Simulation summary

r²SCAN+rVV10 gives the reaction O-H* + O-Zr(NEtMe)3* → (O)2Zr(NEtMe)2* + HNEtMe (later ligand exchange; following O-H* + Zr(NEtMe)4 → O-Zr(NEtMe)3* + HNEtMe; the grafted Zr is bonded to one O and one OH of the surface) on hydroxyl-terminated hexagonal La2O3(0001) with a surface OH density of 10.0 nm⁻² (1.20 nm² surface cell) a length of the new Zr-O bond in the product of 1.95 Å.